{"compound": "Tm2Fe17C3", "space_group": "R-3m", "method": "r²SCAN", "formation energy per atom [eV atom⁻¹]": -0.07}
{"compound": "Sr3Fe2MoO9", "space_group": "C2/m", "method": "r2SCAN+U", "formation energy per atom [eV atom⁻¹]": -2.52}
{"compound": "Ce5Zr3O16", "space_group": "C222", "method": "r²SCAN", "formation energy per atom [eV atom⁻¹]": -3.69}
{"compound": "LaAg3S3", "space_group": "R-3", "method": "HSE06", "formation energy per atom [eV atom⁻¹]": -0.96}
{"compound": "Ba3Lu2O6", "space_group": "I4/mmm", "method": "r2SCANh", "formation energy per atom [eV atom⁻¹]": -3.28}
{"compound": "Pb2MnWO6", "space_group": "Fm-3m", "method": "r2SCAN+U", "formation energy per atom [eV atom⁻¹]": -1.84}
{"compound": "Cu2B2Te3Se", "space_group": "C2", "method": "r²SCAN", "formation energy per atom [eV atom⁻¹]": 0.04}
{"compound": "InAlN2", "space_group": "I-42d", "method": "r²SCAN", "formation energy per atom [eV atom⁻¹]": -0.83}
{"compound": "Bi3InSe6", "space_group": "R3m", "method": "r2SCAN+rVV10", "formation energy per atom [eV atom⁻¹]": -0.49}
{"compound": "HfCu2", "space_group": "Imma", "method": "r²SCAN", "formation energy per atom [eV atom⁻¹]": -0.14}
{"compound": "BaMg2Ge2", "space_group": "I4/mmm", "method": "r²SCAN", "formation energy per atom [eV atom⁻¹]": -0.56}
{"compound": "Ag2MgSiSeS3", "space_group": "Cm", "method": "r²SCAN", "formation energy per atom [eV atom⁻¹]": -0.72}